Simulation summary

Interstitial Si in 4H-silicon carbide in P6_3mc (4H polytype, charge +3, spin 1/2, about C3v symmetry, nucleus: C with 5 Si at 1.83 to 2.06 Å, 1.83 Å from the atom with the most spin, mean of 3 alike) was studied in HSE06 hybrid DFT (remark: this charge is never the stable one), where its smallest-magnitude principal component of the carbon-13 HFC tensor equals 11.9 MHz, its ¹³C hyperfine tensor eigenvalue with the second-largest absolute value equals 12.1 MHz, its principal ¹³C hyperfine coupling constant of largest magnitude equals 24.3 MHz and its core contribution to A_iso(¹³C) equals -3.63 MHz.